| Crystal | Symmetry | Case | Theory | Remark | Average outward displacement of the defect's nearest neighbors [Å] | Largest displacement of a host atom [Å] |
|---|---|---|---|---|---|---|
| Mo3Ge4Si2 | C2/m | neutral Mo vacancy (next to 5 Ge and 5 Si), 27-atom simulation cell | r2SCAN meta-GGA | - | -0.041 | 0.080 |
| Ga8N7P | Cm | neutral Ga vacancy (site 5 of 6), 32-atom cell | r2SCAN meta-GGA | - | 0.346 | 0.572 |
| Mg3Pd | P6_3cm | neutral Mg-on-Pd antisite defect, 24-atom simulation cell | r2SCAN meta-GGA | - | 0.074 | 0.155 |
| Ba2Mg2Sb2O | P6_3/mmc | neutral Ba vacancy (6-fold site), 42-atom simulation cell | DFT (PBEsol) | - | 0.023 | 0.054 |
| ZrSnTe4 | Imma | neutral Te vacancy (next to 2 Sn and 1 Zr), 24-atom simulation cell | r2SCAN meta-GGA | - | 0.305 | 0.462 |
| V2NiAu | P4/mmm | neutral vanadium-on-Ni antisite defect, 32-atom simulation cell | r2SCAN meta-GGA | - | 0.039 | 0.040 |
| CoPtNi6 | P-6m2 | neutral Pt-on-Ni antisite defect (site 2 of 2), 24-atom simulation cell | r2SCAN meta-GGA | - | 0.046 | 0.073 |
| Fe5Pt6Ni | Cmmm | neutral Fe-on-Pt antisite defect (next to 6 Fe, 2 Ni and 4 Pt), 36-atom simulation cell | r2SCAN meta-GGA | - | -0.032 | 0.076 |
| HfZr4C5 | C2/m | neutral C vacancy (site 1 of 3), 30-atom cell | r2SCAN meta-GGA | - | 0.111 | 0.112 |
| TiAu12Ag3 | P4/mmm | neutral Ag vacancy (site 1 of 2), 32-atom simulation cell | r2SCAN meta-GGA | - | -0.046 | 0.072 |
| LiBa4Ta3O12 | Im-3m | neutral Ba vacancy, 40-atom simulation cell | r2SCAN meta-GGA | - | 0.070 | 0.148 |
| Nb3Co8Al | P3m1 | neutral Nb-on-Co antisite (site 1 of 4), 36-atom cell | DFT (PBEsol) | - | 0.067 | 0.086 |
| TiCu3S4 | I-42m | neutral Cu vacancy (site 2 of 2), 32-atom simulation cell | r2SCAN meta-GGA | - | 0.020 | 0.068 |
| Na2FeSe2 | Ibam | neutral Se vacancy, 30-atom cell | HSE06 hybrid DFT | not the ground state | 0.195 | 0.712 |
| Ni3CuAl4 | Pmmm | neutral Al vacancy (next to 4 Cu and 4 Ni), 32-atom simulation cell | r2SCAN meta-GGA | - | -0.122 | 0.248 |
| hexagonal gadolinium trihydride | P-3c1 | neutral H vacancy (5-fold site), 24-atom simulation cell | DFT (PBEsol) | - | -0.066 | 0.368 |
| CrNi3 | P63/mmc | neutral Ni-on-Cr antisite, 24-atom cell | r2SCAN meta-GGA | - | -0.009 | 0.022 |
| zinc metavanadate | Amm2 | neutral O vacancy (1-fold site), 36-atom simulation cell | r2SCAN meta-GGA | - | 0.713 | 0.713 |
| W3MoS5Te3 | Pm | neutral Te vacancy (site 2 of 3), 24-atom simulation cell | r2SCAN+rVV10 | - | -0.133 | 0.175 |
| Zr6PtPd | Pm-3 | neutral Zr-on-Pt antisite, 32-atom cell | r2SCAN meta-GGA | - | 0.069 | 0.077 |
| ScCoCuSn | F-43m | neutral Co vacancy, 32-atom cell | r2SCAN meta-GGA | - | 0.005 | 0.040 |
| HgZn7S6Se2 | P3m1 | neutral Zn vacancy (site 6 of 7), 48-atom simulation cell | r2SCAN meta-GGA | - | -0.048 | 0.192 |
| CoAgCu3 | R3m | neutral Co vacancy, 35-atom simulation cell | DFT (PBEsol) | - | 0.015 | 0.112 |
| Sn4S3Se4Te | Pm | neutral S vacancy (site 3 of 3), 24-atom simulation cell | r2SCAN+D3(BJ) | - | 0.050 | 0.566 |
| Al6P4AsSb | Pm | neutral As vacancy, 48-atom simulation cell | r2SCAN meta-GGA | - | -0.238 | 0.665 |
| Sc10Ge3As3 | P-62m | neutral Sc vacancy (next to 3 As, 2 Ge and 10 Sc), 32-atom simulation cell | r2SCAN meta-GGA | - | -0.014 | 0.132 |
| ZrPt6Ag | P4/mmm | neutral Pt vacancy (next to 2 Ag, 8 Pt and 2 Zr), 32-atom simulation cell | r2SCAN meta-GGA | - | -0.047 | 0.146 |
| Sc2NiAl8 | P4/mmm | neutral Ni-on-Al antisite (site 3 of 3), 44-atom cell | r2SCAN meta-GGA | - | -0.080 | 0.278 |
| K2PbSnAs2 | P3m1 | neutral As-on-Sn antisite, 24-atom cell | r2SCAN meta-GGA | - | -0.057 | 0.084 |
| Ir2RhCo4Ni | P4/mmm | neutral Rh-on-Ni antisite, 32-atom cell | DFT (PBEsol) | - | 0.025 | 0.033 |
| scheelite-type yttrium orthovanadate | - | neutral vanadium vacancy, 24-atom simulation cell | r2SCAN meta-GGA | - | 0.174 | 0.230 |
| CaMg14Zr | P4/mmm | neutral Zr-on-Mg antisite defect (site 1 of 5), 32-atom simulation cell | r2SCAN meta-GGA | - | -0.049 | 0.071 |